Calculated properties

bixbyite indium oxide, Ru substituting for In, charge +1, spin 1, on the In site with 6 O at a mean 2.18 Å, about Ci symmetry, nucleus: In with 6 O at 2.13 to 2.25 Å, 3.35 Å from the atom with the most spin, mean of 2 alike by DD-PBE0 on HSE06 geometries (remark: the isotropic part lacks core polarization) → isotropic ¹¹⁵In hyperfine coupling a -4.90 MHz, axial ¹¹⁵In hyperfine coupling b (A∥ = a + 2b) 0.53 MHz